DFT results

α-cristobalite SiO$_{2}$(101) with a single-silanol density of 4.9 nm⁻², band of the Mo-C stretch of C bonded to Mo and O (mixed with the skeletal bend at C bonded to Mo and O; the higher in wavenumber of 2 such; one mode per cell) at the reacting site after the step Mo(CO)6 → Mo(CO)5* + CO, simulation cell of 1.6 nm² / rev-vdW-DF2 (remark: such values missed their lab check in r2SCAN+rVV10; the product may have lower forms) / wave number (harmonic) 476 cm⁻¹
Si(111), with one H on each top Si atom, band of the antisymmetric deformation of CH3 bonded to N (the higher in wavenumber of 2 such; 3 modes per cell) at the reacting site after the step Si-H* + Hf(NEtMe)4 → Si-Hf(NEtMe)3* + HNEtMe, 1.2 nm² cell / r2SCAN+rVV10 (remark: the product may have lower forms) / harmonic vibrational frequency (intensity-weighted average) 1502 cm⁻¹ / harmonic wavenumber ν̃ of the deuterated analogue (D instead of H) 1073 cm⁻¹
hydroxylated α-Al$_{2}$O$_{3}$(0001) (15.3 bridging OH/nm²), band of the O-H stretch of weakly hydrogen-bonded OH bonded to two Al (the lower in wavenumber of 2 such; one mode per cell) at the reacting site after the step O-H* + SiMe2(NMe2)2 → O-SiMe2(NMe2)* + HNMe2, simulation cell of 1.4 nm² / PBEsol (remark: such values missed their lab check in r2SCAN+rVV10; the product may have lower forms) / wave number (harmonic) 3723 cm⁻¹
(0001) surface of β-Si$_{3}$N$_{4}$ bearing 6.0 NH$_{2}$ and 6.0 NH per square nanometer, band of the Si-N stretch of NH2 bonded to Hf and Si (mixed with the motion of the slab's own bonds; 4 modes per cell) at the reacting site after the step N-HfCl3* + NH3 → N-HfCl2(NH2)* + HCl (earlier: HfCl4 binds at N-H and loses Cl as HCl), simulation cell of 1.5 nm² / rev-vdW-DF2 (remark: such values missed their lab check in r2SCAN+rVV10; the product may have lower forms; less sure, as it couples to atoms that were held) / harmonic vibrational frequency (intensity-weighted average) 776 cm⁻¹
hexagonal gallium mononitride, silicon on the gallium site complexed with interstitial hydrogen (Si$_{\mathrm{Ga}}$–H$_{\mathrm{i}}$), charge 0, Cs symmetry, local vibrational mode: the highest of 11, mainly a stretch of Si-H / r²SCAN / wave number within the harmonic approximation 1764 cm⁻¹ / wavenumber ν̃ in the harmonic approximation for ²H on the defect's H site 1266 cm⁻¹
hydroxylated monoclinic HfO$_{2}$($\bar{1}$11) with terminal and bridging OH densities of 2.3 and 2.3 nm⁻² respectively, band of the rock of CH3 bonded to Si (the higher in wavenumber of 2 such; 3 modes per cell) at the reacting site after the step O-H* + SiMe2(NMe2)2 → O-SiMe2(NMe2)* + HNMe2, simulation cell of 1.3 nm² / r2SCAN+rVV10 (remark: such values missed their lab check in r2SCAN+rVV10; the product may have lower forms) / harmonic vibrational frequency (intensity-weighted average) 817 cm⁻¹ / harmonic wavenumber ν̃ of the deuterated analogue (D instead of H) 699 cm⁻¹
monoclinic hafnium zirconate (Pc), silicon on the hafnium site complexed with a zirconium monovacancy (Si$_{\mathrm{Hf}}$–V$_{\mathrm{Zr}}$), polar orthorhombic phase, Hf and Zr in alternate (001) planes, charge -4, C1 symmetry, local vibrational mode: the 2nd highest of 4, mainly a stretch of O-Si / PBEsol at r2SCAN's lattice (remark: its lab check passed, but had no case like this) / wave number within the harmonic approximation 871 cm⁻¹
4H-SiC(0001), with one OH on each top Si atom, band of the umbrella of CH3 bonded to Si (3 modes per cell) at the reacting site after the step O-H* + SiMe3(NMe2) → O-SiMe3* + HNMe2, 1.0 nm² cell / PBEsol (remark: an idealized termination; the product may have lower forms) / harmonic vibrational frequency (intensity-weighted average) 1206 cm⁻¹